Simulation summary

Within rev-vdW-DF2, gaseous Fe(C13H21)(P5) (C13H21 has SMILES CC(C)(C)c1cc[c-](C(C)(C)C)c1) (from the crystal with space group Pca21, 4 formula units per primitive cell, an ordered model of a disordered crystal) is found to have a permanent dipole moment of 4.14 D, an average length of the Fe–P bonds of 2.373 Å and an average length of the Fe–C bonds of 2.087 Å.

gaseous Ta(CH3O)4(HCHO) was studied in ωB97X-D3(BJ), where its total dipole moment equals 0.64 D.

gaseous Nb(O)H(OiPr)2 (name: hydridodiisopropoxooxoniobium) was studied in ωB97M-V without VV10//ωB97X-D3(BJ), where its permanent dipole moment equals 2.73 D.

Within ωB97X-D3(BJ), gaseous SiCl(N(CH3)2)3 is found to have a total dipole moment of 2.37 D.

Within rev-vdW-DF2, gaseous Er(C11H20N2)(C11H19N2)3 (C11H20N2 has SMILES CC(C)(C)c1cc(C(C)(C)C)[nH]n1, C11H19N2 has SMILES CC(C)(C)c1cc(C(C)(C)C)[n-]n1) (of the crystal in space group P21/c, Z = 4 (primitive cell)) is found to have a permanent dipole moment of 4.84 D and an average length of the Er–N bonds of 2.311 Å.

gaseous LaC15H21O, the monomer of La2(C5H4Me)4(OiPr)2 (from the crystalline phase in P21/c with Z_prim = 2, hypothetical structure borrowing the Y analogue's packing) was studied in rev-vdW-DF2, where its permanent dipole moment equals 1.12 D.

gaseous Hf2(C7H17N2O)2(OiPr)6 (C7H17N2O has SMILES CN(C)CC([O-])CN(C)C) (from the crystal with space group C2/c, 4 formula units per primitive cell, hypothetical packing copied from the Zr analogue, an ordered model of a disordered crystal) was studied in rev-vdW-DF2, where its permanent dipole moment equals 3.93 D, its average length of the Hf–O bonds equals 2.091 Å, its average length of the Hf–N bonds equals 2.492 Å and its mean d(Hf···Hf), bridged equals 3.255 Å.

Within ωB97X-D3(BJ), gaseous WO(CH3CH(CH3)O)F3 is found to have a total dipole moment of 4.69 D.

gaseous Ir(C8H13O3)3 (C8H13O3 has SMILES CC([O-])=CC(=O)OC(C)(C)C) (from the crystalline phase in P21/c with Z_prim = 4, hypothetical structure borrowing the Fe analogue's packing) was studied in rev-vdW-DF2, where its permanent dipole moment equals 3.51 D and its average length of the Ir–O bonds equals 2.022 Å.

Within ωB97M-V without VV10//ωB97X-D3(BJ), gaseous W(CO)4(NCMe) (name: (acetonitrile)tetracarbonyltungsten) is found to have a permanent dipole moment of 3.15 D.

gaseous Rh(CH2CHCH2)(NH2)2(CO)2 was studied in ωB97X-D3(BJ) (remark: a species has a lower, rearranged form), where its total dipole moment equals 2.28 D.

gaseous Mo(CH3N(CH3)NH)(N(CH3)2)3 was studied in ωB97X-D3(BJ), where its total dipole moment equals 2.26 D.